Computed values

Mg2Pb3S2Se3 (space group No. 44) / HSE06 hybrid DFT / calculated Eg 1.2 eV
InS2Sb3Te4 (space group No. 6), +1% biaxial strain in the (001) plane / GW (G0W0@HSE06) / calculated Eg 0.6 eV